Calculated properties

crystal & symmetry & case & functional & remark & ΔE relative to R3m [meV/atom] \\
\hline
4H-SiC & P63mc & - & r²SCAN & - & -0.52 \\
hexagonal zinc sulfide & - & started as wurtzite & Stillinger-Weber (force field) & - & 0.00 \\
MgZnO2 & R-3m & - & r²SCAN & doubtful: it includes the strain energy of another functional's geometry & -25.81 \\
KNbO₃ (potassium niobate) & C2/m, No. 12 & - & LDA & doubtful: it includes the strain energy of another functional's geometry & 121.8 \\